Calculated properties

ZrO2(001) (baddeleyite structure) with a Rh(001) overlayer by r2SCAN+rVV10 (remark: this method failed a lab check: a work of adhesion's change between two substrates) → interfacial work of separation 1.78 J/m^2, interfacial work of adhesion (bounded above by 2γ of the metal) 1.78 J/m^2, angle of contact 115 °
Pm-3m ZrIr3(100) on P63/mmc NiSb(10-10) by r2SCAN+rVV10 → interfacial work of separation 2.82 J/m^2, shortest interatomic distance across the interface 2.48 Å, contact potential 0.0939 eV
Ge/Al0.75Ga0.25As0.375P0.5Sb0.125 heterostructure, coherently strained to (110)-oriented GaAs by HSE06 + spin-orbit coupling (remark: this method failed a lab check: barrier for electrons) → CBM of Al0.75Ga0.25As0.375P0.5Sb0.125 relative to Ge 0.0339 eV
Pt3Zr gate electrode on amorphous ZrO2 by r2SCAN with HSE06 band edges (remark: a learned potential made the glass; doubtful) → p-SBH 3.36 eV
P42/nmc ZrO2(001) on I-42m Zr3GeO8(001) by r2SCAN+rVV10 with HSE06 band edges → VBM of ZrO2 relative to Zr3GeO8 -0.0153 eV, CBM of ZrO2 relative to Zr3GeO8 -0.0382 eV
GeSi7 (R3m, rhombohedral) by an estimate of the branch point (r2SCAN) → branch-point energy relative to the valence band maximum -0.13 eV
SrAu2Al2 (I4/mmm) by DFT-r2SCAN → average volume per atom 21 Å3/atom
Fd-3m Ge(100) on Pa-3 RuS2(100) by r2SCAN+rVV10 with HSE06 band edges → VBM of Ge relative to RuS2 1.19 eV, CBM of Ge relative to RuS2 0.112 eV
rhombohedral MgAl2Se4(0001)/TiO2(110) [P4_2/mnm] heterostructure by r2SCAN+rVV10 with HSE06 band edges → VBM of MgAl2Se4 relative to TiO2 2.34 eV, CBM of MgAl2Se4 relative to TiO2 0.925 eV
Fm-3m Ag(111) on P-31m BaSb2O6(10-11) by r2SCAN+rVV10 with HSE06 band edges (remark: this method failed a lab check: a barrier's change between two metals on one substrate) → n-SBH 1.37 eV, p-SBH 3.49 eV
trigonal BaMg2As2(0001)/orthorhombic Ag2SO4(001) heterostructure by r2SCAN+rVV10 with HSE06 band edges → VBM of BaMg2As2 relative to Ag2SO4 1.67 eV, CBM of BaMg2As2 relative to Ag2SO4 0.0858 eV
Lu3Si5 on GaAs(001) by r2SCAN with HSE06 band edges (remark: this method failed a lab check: a barrier's change between two contacts on one III–V crystal; this method failed a lab check: a barrier's change between two nitrides or other such compounds on Si or Ge) → n-SBH 0.539 eV, p-SBH 0.687 eV
fcc Al(110)/rhombohedral KNdTe2(10-14) junction by r2SCAN+rVV10 → shortest interatomic distance across the interface 2.71 Å, potential step due to the interface dipole 0.568 eV
P6/mmm LaCu2(0001) on I41/amd TiO2(101) by r2SCAN+rVV10 (remark: this method failed a lab check: work of separation) → interfacial work of separation 2.05 J/m^2
Cd/CdTe(110) by r2SCAN with HSE06 band edges (remark: this method failed a lab check: a barrier's change between two contacts on one III–V crystal; this method failed a lab check: a barrier's change between two nitrides or other such compounds on Si or Ge) → n-SBH 0.179 eV, p-SBH 1.06 eV; vs experimental value: Cd on CdTe: Schottky barrier for holes = 1.18 eV
rhombohedral RbLaS2(10-14)/rhombohedral Al2O3(0001) heterostructure by r2SCAN+rVV10 with HSE06 band edges → VBM of RbLaS2 relative to Al2O3 3.06 eV, CBM of RbLaS2 relative to Al2O3 -1.71 eV
Si/SiGe (Ge fraction 0.25) heterostructure, coherently strained to (110)-oriented Ge by HSE06 + spin-orbit coupling → CBM of Si0.75Ge0.25 relative to Si 0.139 eV, VBM of Si relative to Si0.75Ge0.25 -0.142 eV, calculated band gap of Si 0.845 eV, calculated band gap of Si0.75Ge0.25 0.843 eV; vs experimental value: the interface of Si with Si0.75Ge0.25: conduction band offset = 20 meV (Si0.75Ge0.25's edge is the higher, film, SiGe compressively strained on unstrained Si, type II, heavily doped, uncertainty at least 60 meV, X-ray photoelectron spectroscopy); the interface of Si0.75Ge0.25 with Si: valence band offset = 0.13 eV (Si0.75Ge0.25's edge is the higher)
orthorhombic RbO(001)/cubic BAs(110) heterostructure by r2SCAN+rVV10 with HSE06 band edges → VBM of RbO relative to BAs -0.00385 eV, CBM of RbO relative to BAs 1.74 eV
bcc W(110)/triclinic HfZrO4(101) [baddeleyite (-101)] junction, fit 3 by r2SCAN+rVV10 (remark: this method failed a lab check: work of separation) → interfacial work of separation 1.96 J/m^2
cubic InAs(110)/tetragonal Bi2O2Te(103) heterostructure by r2SCAN+rVV10 with HSE06 band edges → VBM of InAs relative to Bi2O2Te -0.208 eV, CBM of InAs relative to Bi2O2Te -0.118 eV
TbCr2Si2C (P4/mmm, tetragonal) by DFT-r2SCAN → energy liberated by reaction with solid Al 0.28 eV per Al atom, relative mass increase Δm/m0 for the first Al uptake step 20.4 %
NbB2/InGaAs2(001) by r2SCAN with HSE06 band edges (remark: this method failed a lab check: a barrier's change between two contacts on one III–V crystal; this method failed a lab check: a barrier's change between two nitrides or other such compounds on Si or Ge) → n-SBH 0.0110 eV, p-SBH 0.508 eV
bcc Na(110)/cubic LaRh2(111) junction by r2SCAN+rVV10 → interfacial work of separation 1.19 J/m^2, shortest interatomic distance across the interface 2.83 Å, contact potential -0.149 eV
rhombohedral RbSmO2(10-14)/cubic Ge(111) heterostructure, fit 2 by r2SCAN+rVV10 with HSE06 band edges (remark: 4f levels left out) → VBM of RbSmO2 relative to Ge -2.55 eV, CBM of RbSmO2 relative to Ge 1.66 eV